Calculated properties

| Formula | System | Theory | Remark | Result |
|---|---|---|---|---|
| amorphous In-Ga oxide (In:Ga = 2:1) | O atom (bonded to 2 In and 2 Ga at 1.92 to 2.52 Å), defect-free, quenched sample 6 | LAK on r²SCAN geometries | such values missed their lab check; a learned potential made the glass | quadrupole coupling C_Q of ¹⁷O 2.86 MHz |
| indium gallium oxide (amorphous, 3 In per 1 Ga) | O atom (bonded to 3 In and 1 Ga; 3.00 Å from the defect) at interstitial H (charge -1; as a hydroxyl; nearest metals In at 2.6 Å, In at 2.6 Å, In at 2.7 Å, In at 2.7 Å and In at 3.1 Å) | HSE06 on r²SCAN geometries | such values missed their lab check; a learned potential made the glass; metals trap two of the electrons, and in HSE06 such forms are almost never as stable as charge +1; includes a lasting rearrangement of the glass | quadrupole coupling C_Q of ¹⁷O -2.76 MHz |
| amorphous In-Ga-Zn oxide (In:Ga:Zn = 2:1:3) | O atom (bonded to 1 Ga and 3 Zn; 3.93 Å from the defect) at interstitial H (charge +1; as a hydroxyl; nearest metals Zn at 2.6 Å, Ga at 2.8 Å, In at 2.8 Å, In at 2.8 Å and Ga at 2.9 Å) | LAK on r²SCAN geometries | such values missed their lab check; a learned potential made the glass; includes a lasting rearrangement of the glass | quadrupole coupling C_Q of ¹⁷O 2.33 MHz |
| indium zinc oxide (amorphous, 2 In per 1 Zn) | O atom (neighbours In at 2.06 Å (which has 5 O), In at 2.17 Å (6 O), In at 2.20 Å (5 O), In at 2.27 Å (5 O); 2.39 Å from the defect) at an O vacancy holding one H (charge +1; as H on metal; the missing O was bonded to 4 In; nearest metals In at 1.9 Å, In at 2.1 Å, In at 2.4 Å, In at 2.6 Å and In at 3.3 Å) | r2SCAN | such values missed their lab check; a learned potential made the glass | quadrupole coupling C_Q of ¹⁷O 2.14 MHz; field-gradient asymmetry η 0.15 |
| gallium zinc oxide (amorphous, 5 Ga per 1 Zn) | O atom (bonded to 3 Ga; 3.70 Å from the defect) at interstitial H (charge +1; as a hydroxyl; nearest metals Ga at 2.4 Å, Zn at 2.5 Å, Ga at 3.0 Å, Ga at 3.1 Å and Ga at 3.2 Å) | r2SCAN | such values missed their lab check; a learned potential made the glass | quadrupole coupling C_Q of ¹⁷O 6.35 MHz; field-gradient asymmetry η 0.16 |
| amorphous Ga-Zn oxide (Ga:Zn = 1:5) | O atom (bonded to 1 Ga and 2 Zn; 3.44 Å from the defect) at interstitial H (charge -1; as a hydroxyl; nearest metals Zn at 2.4 Å, Ga at 2.4 Å, Zn at 2.5 Å, Zn at 2.7 Å and Zn at 2.7 Å) | LAK on r²SCAN geometries | such values missed their lab check; a learned potential made the glass; metals trap two of the electrons, and in HSE06 such forms are almost never as stable as charge +1; includes a lasting rearrangement of the glass | quadrupole coupling C_Q of ¹⁷O 3.50 MHz |
| amorphous In-Ga oxide (In:Ga = 1:1) | O atom (bonded to 3 In at 2.07 to 2.11 Å), defect-free, quenched sample 7 | r²SCAN with semicore states | such values missed their lab check; a learned potential made the glass | quadrupole coupling C_Q of ¹⁷O 4.19 MHz |
| amorphous In-Ga-Zn oxide (In:Ga:Zn = 1:1:4) | O atom (bonded to 1 In, 1 Ga and 1 Zn; 3.33 Å from the defect) at interstitial H (charge +1; as a hydroxyl; nearest metals Zn at 2.4 Å, Ga at 2.4 Å, Zn at 2.6 Å, In at 2.7 Å and Ga at 2.8 Å) | LAK on r²SCAN geometries | such values missed their lab check; a learned potential made the glass; includes a lasting rearrangement of the glass | quadrupole coupling C_Q of ¹⁷O 2.67 MHz |